Calculated properties

Calculations on a nearest-neighbor Hf_Al–Hf_Al pair in θ-aluminum(III) oxide (charge +1, spin 1/2, on the Al site with 6 O at a mean 1.93 Å and the Al site with 6 O at a mean 1.93 Å, about Cs symmetry, nucleus: Hf with 6 O at 2.02 to 2.15 Å, part of the defect and with the most spin, mean of 2 alike) with r²SCAN on HSE06 geometries (remark: hardly checked against measurements for such a metal; the orbital term is left out, and may be large; the isotropic part lacks core polarization) yield an isotropic component of the ¹⁷⁷Hf hyperfine tensor of -45.5 MHz and an axial part (A∥ − A_iso)/2 of the ¹⁷⁷Hf hyperfine tensor of -9.38 MHz. Calculations on a nearest-neighbor N_O–Ca_Hf pair in monoclinic hafnium(IV) oxide (P2₁/c, No. 14) (charge 0, spin 1/2, on the O site with 3 Hf at a mean 2.08 Å, about C1 symmetry, nucleus: Hf with 7 O at 2.07 to 2.24 Å and 1 N at 2.28 Å, 2.28 Å from the atom with the most spin) with r²SCAN on HSE06 geometries (remark: the isotropic part lacks core polarization) yield an isotropic component of the ¹⁷⁷Hf hyperfine tensor of -10.0 MHz and an axial part (A∥ − A_iso)/2 of the ¹⁷⁷Hf hyperfine tensor of -0.42 MHz.